First-principles data

Ag1 Al1 Cu1 [No. 216] by EAM (force field) (remark: without LO-TO splitting) -> highest phonon wavenumber at q = 0 (without LO–TO splitting) 228 cm⁻¹
ordered K$_{0.75}$Li$_{0.25}$Br [No. 221] by GGA-PBEsol -> transverse acoustic velocity v$_T$ in polycrystalline form 1.784 km/s, Debye temperature from elastic constants 186.4 K
rhombohedral sodium azide, uniaxial [0001] strain of +3%, laterally clamped by r²SCAN -> directional harmonic mean hole mass ⟨1/m$_h$*⟩⁻¹ 2.220 m_0, strain energy per atom 3.876 meV atom⁻¹, applied uniaxial stress (σ > 0 for tension) 3.153 GPa
zincblende zinc(II) sulfide, uniaxial [110] strain of -1% by MACE-MPA-0 (machine-learned potential) -> strain energy per atom 0.539 meV atom⁻¹, applied uniaxial stress (σ > 0 for tension) -0.857 GPa
Al3 Pt2 [No. 164], at 20 gigapascals by MEAM (force field) -> average volume per atom 15 Å³ per atom
Cu1 Ir1 W2 [No. 25] by GGA-PBE -> E$_{form}$ 0.0 eV per atom
dimagnesium silicate (Mg$_2$SiO$_4$) [No. 227], (001) biaxial strain, ε$_∥$ = +1.6%, ε$_⊥$ = 0 by GGA-PBEsol -> strain energy per atom 5.827 meV atom⁻¹, half-trace of the in-plane stress tensor (compression negative) 6.434 GPa
rock-salt LiCl [Fm-3m], +1.2% biaxial strain in the (001) plane by r²SCAN -> CBM effective mass 0.46 m_0